First-principles data

[r2SCAN+rVV10] Ce4ZnSe3 (space group Pm-3m): shortest Ce–Se distance = 3.01 Å, shortest Ce–Zn distance = 3.01 Å
[DFT-r2SCAN] Hf6RuIn2 (space group P-62m): shortest Hf–Ru distance = 2.65 Å, shortest Hf–In distance = 3.03 Å
[DFT-r2SCAN] Y4Pt3 (space group R-3): shortest Y–Pt distance = 2.82 Å
[r2SCAN+rVV10] HgInIBr4 (space group C2/m): shortest In–Br distance = 2.45 Å, shortest Hg–I distance = 2.69 Å